hydroxylated m-HfO2(-111) with terminal and bridging OH coverages of 2.3 and 2.3 nm⁻², Hf atom (bonded to 4 N, and to 2 O of the surface) of intact adsorbed Hf(NMe2)4, adsorbed at a surface density of 0.76 × 10¹⁴ per cm² | HSE06 ΔSCF on r²SCAN+rVV10 geometries (remark: its lab check passed, but had no case like this; at best metastable, as a reacted form is lower; less sure for a transition metal in a compound) | Hf 4f7/2 BE shift from the substrate signal: -0.36 eV